Calculated properties

compound & symmetry & system & method & remark & surface energy per unit area [J m⁻²] & observed \\
\hline
Rh & Fm-3m & (0 0 1) surface plane, 5.7 Å film & MEAM (force field) & - & 2.91 & - \\
Ga2AlAs3 & Imm2 & (1 0 0) surface plane, 8.1 Å film & PBE+D3(BJ) & doubtful: it includes the strain energy of another functional's geometry & 0.88 & - \\
YNi2Si2 & I4/mmm & (1 0 0) surface plane, 5.9 Å film & PET-OMat-S (machine-learned potential) & - & 1.67 & - \\
Pb2Si & Imm2 & (0 1 0) surface plane, 6.9 Å film & MS2 & doubtful: it includes the strain energy of another functional's geometry & 0.23 & - \\
alpha-Ta2C & P-3m1 & (10-10) surface, 8.1 Å film & GGA-PBE & - & 3.61 & - \\
Al2GaP2As & P3m1 & (11-20) surface plane, 5.9 Å film & LDA & - & 1.03 & - \\
NiAg2Cu3 & C2/m & (1 0 0) surface plane, 11.9 Å film & GGA-PBEsol & - & 1.49 & - \\
face-centered cubic Ag & - & (0 0 1) surface plane, 12.2 Å film & WC & doubtful: it includes the strain energy of another functional's geometry & 1.09 & Ag (Fm-3m): mean surface energy = 1.14 J/m² (crystal-vapour) \\
CdO & Fm-3m & (110) surface, 10.1 Å film & LDA (VWN) & doubtful: it includes the strain energy of another functional's geometry & 1.51 & CdO (Fm-3m): mean surface energy = 0.5 J/m² (rough surface enthalpy from heat of dissolution of powder, heat of solution calorimetry) \\
MgZn2Te3 & P3m1 & (11-20) surface plane, 4.4 Å film & vdW-DF-cx & doubtful: it includes the strain energy of another functional's geometry & 0.41 & - \\
YCuTe2 & P3m1 & (11-20) surface, 4.3 Å film & LDA & doubtful: it includes the strain energy of another functional's geometry & 0.61 & - \\
TiMoGeSi3 & C2 & (1 0 0) surface plane, 8.3 Å film & PET-OMat-S (machine-learned potential) & - & 1.70 & - \\
Li2BiNbO6 & R-3 & (11-20) surface plane, 5.3 Å film & GGA-PBE & - & 0.74 & - \\
TaNbO5 & Pmn21 & (100) surface, 5.8 Å film & GGA-PBE & - & 0.61 & - \\
CrMnTe2 & P-3m1 & (11-20) surface, 6.1 Å film & PET-OMat-S (machine-learned potential) & - & 0.51 & - \\
Mg3Sc & Pm-3m & (111) surface, 7.8 Å film & GGA-PBE & - & 0.98 & - \\